Hg on Si's site in 4H-SiC (P63mc) (4H polytype, charge +1, spin 3/2, on the hexagonal site of Si, about C3v symmetry, nucleus: Hg with 4 C at 2.18 to 2.19 Å, part of the defect, 2.18 Å from the atom with the most spin) was studied in hybrid DFT (HSE06) (remark: the isotropic part lacks core polarization), where its principal ¹⁹⁹Hg hyperfine value (smallest in size) equals -1128 MHz, its principal ¹⁹⁹Hg hyperfine value (middle in size) equals -1131 MHz and its principal ¹⁹⁹Hg hyperfine value (largest in size) equals -1131 MHz.